With PET-OMAD-S (machine-learned potential), we obtain for intermetallic Au3Ag2 (Immm, No. 71) a volume of 16.8 Å³/atom.